First-principles data

transition-state theory on optB88-vdW//r2SCAN+rVV10 run on TiN(111), with a full layer of NH in the places of the next N, reaction N-H* + RuO4 → N-RuO3(OH)*, 0.93 nm² cell, gas at 10 Pa (remark: r2SCAN+rVV10 missed its lab check on sticking probabilities; a structure isn't fully relaxed; other bonds change too) finished: decadic logarithm of the reverse reaction rate constant, k in s⁻¹, at 250 °C = 3.9
transition-state theory on rev-vdW-DF2//r2SCAN+rVV10 run on W (110), bare, reaction MoO2Cl2 → MoOCl2* + O* at a full inhibitor layer of butanal (bound by butanal → C4H7O* + ½ H2; 4.0 per nm²), 1.48 nm² supercell, gas pressure 10 Pa (remark: not checked against measurements; the inhibitors move aside, over an unknown barrier; with estimated vibrations) finished: decadic logarithm of the reverse reaction rate constant, k in s⁻¹, at 400 °C = 9.4, base-10 logarithm of the per-site forward rate in s⁻¹ at 400 °C, assuming no reverse reaction = 4.2
transition-state theory on optB88-vdW//r2SCAN+rVV10 run on bare Mo(110), reaction MoO2Br2 → MoO2Br* + Br* at a full inhibitor layer of bis(dimethylamino)dimethylsilane (bound by SiMe2(NMe2)2 → SiC6H17N2* + ½ H2; 2.0 per nm²), 1.54 nm² cell, gas at 10 Pa (remark: not checked against measurements; from a constrained structure, not a true saddle; the inhibitors move aside, over an unknown barrier; the rate leaves out the wait in a deeper state, so may be far too fast; the top may be a constrained point on the way into the layer; with estimated vibrations) finished: decadic logarithm of the reverse reaction rate constant, k in s⁻¹, at 400 °C = -11.0, log10 of the reaction probability per surface collision at 400 °C = 0.0
transition-state theory on r2SCAN+rVV10 run on amorphous HfO2 with 6.7 OH per nm², reaction HfCl4 → HfCl3* + Cl* at a full inhibitor layer of butylamine (bound by BuNH2 + OH* → C4H10N* + H2O; 4.2 per nm²), 1.19 nm² cell, gas at 10 Pa (remark: not checked against measurements; from a constrained structure, not a true saddle; one patch of a glass that a learned potential made; other bonds change too; with estimated vibrations) finished: decadic logarithm of the reverse reaction rate constant, k in s⁻¹, at 250 °C = 7.3, base-10 logarithm of the per-site forward rate in s⁻¹ at 250 °C, assuming no reverse reaction = 4.1
transition-state theory on rev-vdW-DF2//r2SCAN+rVV10 run on amorphous Al2O3 with 7.2 OH per nm², reaction O-H* + HfCl4 → O-HfCl3* + HCl, 1.11 nm² cell, gas at 10 Pa (remark: this method missed its lab check on sticking probabilities; one patch of a glass that a learned potential made; other bonds change too; the saddle may be that of another motion; the slab has a lower form) finished: decadic logarithm of the reverse reaction rate constant, k in s⁻¹, at 250 °C = 12.6, log10 of the reaction probability per surface collision at 250 °C = 0.0
transition-state theory on r2SCAN+rVV10 run on Ru (0001), bare, reaction HfCp(NMe2)3 → C11H22HfN3* + H* (by C-H scission; HfCp(NMe2)3 = (cyclopentadienyl)tris(dimethylamido)hafnium) at a full inhibitor layer of hexafluoroacetylacetone (enol) (bound by Hhfac → C5HO2F6* + ½ H2; 2.5 per nm²), 1.57 nm² supercell, gas pressure 10 Pa (remark: not checked against measurements; a product has no bond to the surface, and might desorb; an unconfirmed saddle; the inhibitors move aside, over an unknown barrier; with estimated vibrations) finished: decadic logarithm of the reverse reaction rate constant, k in s⁻¹, at 250 °C = 3.2
transition-state theory on optB88-vdW//r2SCAN+rVV10 run on amorphous SiO2 with 4.1 OH per nm², reaction O-H* + Hf(MeCp)2Me(OMe) → O-Hf(MeCp)2(OMe)* + CH4 (Hf(MeCp)2Me(OMe) = methoxo(methyl)bis(methylcyclopentadienyl)hafnium) at a full inhibitor layer of acetic acid (bound by AcOH + OH* → C2H3O2* + H2O; 3.4 per nm²), 1.45 nm² cell, gas at 10 Pa (remark: not checked against measurements; a spectator ligand has slipped on or left its metal; one patch of a glass that a learned potential made; the slab has a lower form; with estimated vibrations) finished: decadic logarithm of the reverse reaction rate constant, k in s⁻¹, at 250 °C = -5.4
transition-state theory on HSE06-D3(BJ)//r2SCAN+rVV10 run on amorphous Si3N4 with 4.3 NH2 and 4.3 NH per nm², reaction N-H* + GeCl4 → N-GeCl3* + HCl, 1.16 nm² cell, gas at 10 Pa (remark: r2SCAN+rVV10 missed its lab check on sticking probabilities; its edge-sharing tetrahedra may be unusually reactive; one patch of a glass that a learned potential made; the adsorbed by-product has given its proton to another atom; the slab has a lower form) finished: decadic logarithm of the reverse reaction rate constant, k in s⁻¹, at 250 °C = 10.6